First-principles data

bismuth-doped Si3Ge (P-4m2) with [Bi_Ge] = 1.5×10²¹ cm⁻³ (12.5% of that sublattice), periodically doped ordered alloy, neutral impurities, r2SCAN cell parameters from before doping, excluding SOC | DFT (r2SCAN) (remark: not checked against measurements) | dopant-induced shift of the lowest CBM sublevel -0.365 eV | spectral weight of the lowest level of the split conduction band edge 83 % | doping-induced shift of the second-lowest level of the split conduction band edge 0.270 eV | unfolding weight of the second CBM sublevel in order of increasing energy 14 %
4H-SiC [P63mc], interstitial H next to interstitial N, 4H polytype, charge +1, Cs symmetry, local vibrational mode: the highest of 5, mainly a stretch of C-H | DFT (r2SCAN) | harmonic frequency 2993 cm^-1 | ω_harm (defect H → D) 2190 cm^-1 | harmonic vibrational frequency with carbon-13 substituted for carbon-12 at a neighbouring site 1.09 Å from the defect's hydrogen atom 2985 cm^-1
clean W(110), reaction [CH3O3S]* + Hf(NMe2)4 → NMe2* + [CH3O3S]Hf(NMe2)3* (Hf(NMe2)4 = tetrakis(dimethylamido)hafnium) at a full inhibitor layer of methanesulfonic acid (bound by MeSO3H → CH3SO3* + ½ H2; 6.1 per nm²), 1.48 nm² supercell, gas pressure 10 Pa | transition-state theory on optB88-vdW//r2SCAN+rVV10 (remark: not checked against measurements; an inhibitor lifts off the surface, over an unknown barrier; from a constrained structure, not a true saddle; includes a rearrangement of the surface; with estimated vibrations) | log10 of the surface reaction rate constant relative to the adsorbed state, k in s⁻¹, T = 250 °C -57.0
clean Ru(0001), TaCl5 adsorbed on a full inhibitor layer of aniline (bound by aniline → C6H6N* + ½ H2; 1.9 per nm²), lateral cell area: 1.57 nm² | transition-state theory on optB88-vdW//r2SCAN+rVV10 (remark: not checked against measurements; the inhibitors move aside, over an unknown barrier; with estimated vibrations) | Arrhenius activation energy E_a,des for desorption of the intact molecule, T = 400 °C 2.28 eV | log10(k_des/s⁻¹) for molecular desorption at 250 °C -3.9 | log10(k_des/s⁻¹) for molecular desorption at 400 °C 1.0 | log10(k_des/s⁻¹) for molecular desorption at 550 °C 4.1